compound, method, remark, result
cubic Au(111)/tetragonal NbRu(101) junction, r²SCAN+rVV10, -, work of separation per unit area 3.31 J/m2; shortest distance across the interface 2.71 Å; work function of the film minus that of the substrate 0.86 eV
tetragonal Cu2CdSnTe4(101)/trigonal CaMg2As2(0001) junction, r²SCAN+rVV10, -, work of separation per unit area 0.71 J/m2; shortest distance across the interface 2.72 Å; interface dipole 1.09 eV
monoclinic Ba3As14(011)/hexagonal CdS(10-10) junction, r²SCAN+rVV10, -, work of separation per unit area 0.35 J/m2; shortest distance across the interface 2.58 Å; interface dipole -0.33 eV
Fm-3m ZrO2(110) on I-42d SiO2(100), r²SCAN+rVV10, -, work of separation per unit area 2.26 J/m2; shortest distance across the interface 1.62 Å; interface dipole -2.97 eV
P63/mcm Y5Si3(10-10) on P4/mmm Ba2Nb5O9(001), r²SCAN+rVV10, -, work of separation per unit area 2.31 J/m2; shortest distance across the interface 2.29 Å; work function of the film minus that of the substrate -0.10 eV
hexagonal C(0001)/orthorhombic Ag3Sn(100) junction, r²SCAN+rVV10, -, work of separation per unit area 0.41 J/m2; shortest distance across the interface 3.35 Å; work function of the film minus that of the substrate -0.47 eV
cubic Ta(110)/tetragonal Nb4O5(100) junction, r²SCAN+rVV10, -, work of separation per unit area 4.18 J/m2; shortest distance across the interface 2.17 Å; work function of the film minus that of the substrate 0.68 eV
rhombohedral BaTiF6(01-12)/cubic CdSe(110) junction, r²SCAN+rVV10, -, work of separation per unit area 0.27 J/m2; shortest distance across the interface 2.36 Å; interface dipole -0.26 eV
Pd(111) on TaSi2(10−11) (C40 structure), r²SCAN+rVV10, this method failed its lab check, interface separation energy 4.33 J/m2; W_adh (upper limit 2 × metal surface energy) 3.78 J/m2; contact angle 0 deg
tetragonal Ga2Te5(101)/cubic AlP(110) junction, r²SCAN+rVV10, -, work of separation per unit area 0.96 J/m2; shortest distance across the interface 2.37 Å; interface dipole -0.26 eV
cubic SrTiO3(110)/monoclinic HfSe3(001) junction, r²SCAN+rVV10, -, work of separation per unit area 0.37 J/m2; shortest distance across the interface 3.32 Å; interface dipole 0.18 eV
Cmcm SrSn(010) on Aea2 Si2CN4(100), r²SCAN+rVV10, this method failed a lab check: work of separation, work of separation per unit area 0.88 J/m2
tetragonal ZrSiS(001)/cubic KHgF3(100) junction, r²SCAN+rVV10, this method failed a lab check: work of separation, work of separation per unit area 1.58 J/m2
cubic BAs(110)/rhombohedral SrZrN2(10-14) junction, r²SCAN+rVV10, -, work of separation per unit area 0.58 J/m2; shortest distance across the interface 3.06 Å; interface dipole 1.41 eV
monoclinic Y2GeO5(110)/orthorhombic Rb2P3(111) junction, r²SCAN+rVV10, -, work of separation per unit area 0.60 J/m2; shortest distance across the interface 2.36 Å; interface dipole 2.13 eV
Fd-3m LiGa(111) on P63/mmc Os(0001), r²SCAN+rVV10, -, work of separation per unit area 2.89 J/m2; shortest distance across the interface 2.60 Å; work function of the film minus that of the substrate -2.56 eV